Formula  Space group  System  Theory  Remark  Result
LaAg3Al2  P6/mmm  Zn_Al defect, 1-in-12 replacement  r2SCAN+D3(BJ)  -  substitution energy 0.14 eV
SrMgAl4  P6/mmm  -  GGA-PBEsol  -  density of states within about 0.2 eV of the Fermi level 0.506 states/eV per atom; shear modulus (Hill average) 23.99 GPa; Young's modulus (Hill average) 61.34 GPa; elastic constant C11 89.84 GPa; elastic constant C12 40.56 GPa; elastic constant C13 23.72 GPa
Ta2Al  -  (101)-oriented film, around 10 Å in thickness  WC  -  density of states within about 0.2 eV of the Fermi level 0.837 states/eV per atom
Pd2Ni2GeTi  P4mm  -  TPSS  doubtful: the average over energy may be far from the value at the Fermi level itself, and can even change the other way  density of states within about 0.4 eV of the Fermi level 0.569 states/eV per atom
(11-20)-oriented Pb2SnSTe2 surface  P-3m1  film 4.4 angstroms in thickness  HSEsol  -  ionization potential 4.94 eV
BaMg2Au2  I4/mmm  Li substituting for Au, 1 in 10  r2SCAN+rVV10  -  substitution energy 1.57 eV
Y12Ni6Sn  Im-3  neutral V_Y defect, 38-atom supercell, elemental reference states  vdW-DF2  doubtful: it includes the strain energy of another functional's geometry  defect formation energy 1.75 eV
TiTaNi2Al2Si2  Pmm2  -  DFT-LDA  -  energy of formation -0.39 eV per atom